DFT results

| Formula | Space group | Theory | Remark | Result |
|---|---|---|---|---|
| Zr6FeSn2 | P-62m | r²SCAN | - | density 7.19 g/cm3; atomization energy per atom 5.42 eV atom⁻¹; total DOS at the Fermi energy 0.96 per eV per atom |
| KMnSbCl6 | P312 | r²SCAN | the magnetic order is undecided | largest site-resolved magnetic moment 4.45 Bohr magnetons; μ_0M_s 0.00 T; min(E_non-FM) − E_FM 0.0 meV per magnetic atom |